Within mBEEF, the (100) surface of Cs3Rb2I5 in C2/m (22.9 Å film) (remark: doubtful: it includes the strain energy of another functional's geometry) is found to have a surface energy of 0.25 J/m^2. Within vdW-DF2, the (100) BaCuBiAs surface in P4/nmm, #129 (film thickness 4.4 Å) (remark: doubtful: it includes the strain energy of another functional's geometry) is found to have a surface energy of 0.36 J/m^2. Within SG4, the (110) MgInBi surface in F4̄3m, #216 (film thickness 5.0 Å) is found to have a surface energy of 0.55 J/m^2. Within PET-OMat-S (machine-learned potential), the (110) surface of TaCo2Ga in Fm-3m (4.2 Å film) is found to have a surface energy of 1.88 J/m^2. Within HISS, the (110) surface of W4Rh5Zn in P4/mmm (5.8 Å film) (remark: doubtful: it includes the strain energy of another functional's geometry) is found to have a surface energy of 3.34 J/m^2. the (110) ScNiAl₄ surface in P2₁/m, #11 (film thickness 7.6 Å) was studied in DFT (r2SCAN), where its surface energy equals 1.73 J/m^2. The (100) surface of Ag2In2Sn in P4/mbm (16.4 Å film) was studied in MACE-MPA-0 (machine-learned potential) (remark: doubtful: the cells may differ in a second way, such as a distortion that only some of them made, so their differences needn't come from the stated change), where its surface energy equals 0.52 J/m^2. the (112̄0) MgHfAs₂ surface in R3̄m, #166 (film thickness 9.5 Å) was studied in DFT-PBEsol, where its surface energy equals 1.25 J/m^2. the (101) Hg₂SiTe₄ surface in I4̄2m, #121 (film thickness 5.6 Å) was studied in hybrid DFT (HSE06), where its surface energy equals 0.09 J/m^2. the (100) K₂MgSnTe₄ surface in I4̄2m, #121 (film thickness 17.1 Å) was studied in revTPSS (remark: doubtful: it includes the strain energy of another functional's geometry), where its surface energy equals 0.17 J/m^2. Within PBEsol+D3(BJ), the (112̄0) InGa₄P₄As surface in R3m, #160 (film thickness 7.9 Å) (remark: doubtful: it includes the strain energy of another functional's geometry) is found to have a surface energy of 1.02 J/m^2. Within r2SCAN+rVV10, the (100) SrNiGe₃ surface in I4mm, #107 (film thickness 8.7 Å) is found to have a surface energy of 1.00 J/m^2. the (101) Ta₄PtNi surface in P4/mcc, #124 (film thickness 7.8 Å) was studied in PET-OMat-S (machine-learned potential), where its surface energy equals 2.46 J/m^2. The (010) surface of MgTi5N6 in C2/m (8.9 Å film) was studied in hybrid DFT (HSE06) (remark: doubtful: it includes the strain energy of another functional's geometry), where its surface energy equals 3.34 J/m^2. the (001) TlFeBr₄ surface in Pnna, #52 (film thickness 5.1 Å) was studied in HISS (remark: not the ground state; doubtful: it includes the strain energy of another functional's geometry), where its surface energy equals 0.03 J/m^2. Within DFT-PBEsol, the (110) surface of ScHfCu in I4mm (6.7 Å film) is found to have a surface energy of 1.54 J/m^2. the (010) Pb₃Sn₂S₂Te₃ surface in Cm, #8 (film thickness 4.4 Å) was studied in DFT (LDA) (remark: doubtful: it includes the strain energy of another functional's geometry), where its surface energy equals 0.32 J/m^2. the (100) RhAgTe₄ surface in P2/m, #10 (film thickness 10.2 Å) was studied in SevenNet-0 (machine-learned potential), where its surface energy equals 0.09 J/m^2. Within DFT-PBEsol, the (112̄0) δ-Pd₂Al₃ surface (film thickness 6.3 Å) is found to have a surface energy of 1.54 J/m^2. the (001) Ti₂MoGe₂Si₄ surface in C222, #21 (film thickness 19.6 Å) was studied in HSEsol (remark: doubtful: it includes the strain energy of another functional's geometry), where its surface energy equals 2.46 J/m^2. the (001) MgZrCo surface in Cmcm, #63 (film thickness 11.9 Å) was studied in r2SCAN+rVV10, where its surface energy equals 1.85 J/m^2. Within AM05, the (010) Mg₂AgInS₄ surface in Cm, #8 (film thickness 8.1 Å) (remark: doubtful: it includes the strain energy of another functional's geometry) is found to have a surface energy of 0.44 J/m^2. the (110) Ba₂SrZn surface in P4mm, #99 (film thickness 11.4 Å) was studied in MACE-MPA-0 (machine-learned potential), where its surface energy equals 0.32 J/m^2. Within SevenNet-0 (machine-learned potential), the (101̄0) Sc₃NiAu₂ surface in P3̄m1, #164 (film thickness 4.0 Å) is found to have a surface energy of 1.02 J/m^2.